According to DFT-r2SCAN, CaIrAl2 [Pnma] has a permittivity at 633 nm (ε1) of 2.7 and a permittivity at 633 nm (ε2) of 17.